Simulation summary

vitreous LaAlO3, reaction La-O + CH3OH → La-OCH3 + H-O of one molecule with one La-O bond, at one 2.33 Å bond picked as typical, with the attacked La bonded to 7 O, and the leaving O to 1 Al and 2 La at angles of 98° and 131° to the bond | PBE0-D3(BJ) on r2SCAN+rVV10 geometries (remark: barely checked against measurements; a learned potential made the glass; other bonds change too; probably about 0.2 eV too low, to judge by coupled cluster on molecules; the search is unsure in glasses with a metal; the attacked bond doesn't fully break; includes a lasting rearrangement of the glass; a higher saddle may lie on the way) | reaction barrier measured from the free molecule and the empty glass 1.75 eV